Simulation summary

| formula | system | theory | remark | magnetic moment [μ_B/atom] |
|---|---|---|---|---|
| L12 UAl3 | (1 1 1) surface, film thickness 4.9 Å | PBEsol+SOC | not the ground state | 0.57 |